First-principles data

With DFT-PBEsol, we obtain for LaAgSb2 (100) in P4/nmm, no. 129 (slab thickness = 6.6 Å) an E_vac − EF of 4.13 eV.